DFT results

DFT-PBE run on titanium tantalum carbide (TiTaC2) [No. 166] finished: volume per atom = 10.7 A^3/atom
HSE06@PBE run on Ba2LaTaO6 [R-3], +2% biaxial strain in the (0001) plane finished: theoretical minimum vertical band gap = 5.261 eV